Calculated properties

Crystal	System	Functional	Remark	Ru 3d5/2 core-level binding energy relative to EF (calibrated against one experimental peak) [eV]	Ru 3d5/2 CLS relative to the substrate component [eV]	Ru 3d5/2 CLS in the initial-state approximation, relative to the substrate peak [eV]	ΔBE_final(Ru 3d5/2) vs. substrate peak [eV]
bare Ru(0001)	surface Ru atom (bonded to 9 Ru, and to 2 C and Hf of the adsorbate; 0.1 Å above the adsorbate-free surface's top heavy atom) beside intact adsorbed HfCp2Me2, coverage 0.99 per nm²	r2SCAN ΔSCF on r2SCAN+rVV10 geometries	its lab check passed, but had no case like this; partly dissociated, with a bond stretched by over 18%	279.73	-0.27	-0.22	-0.05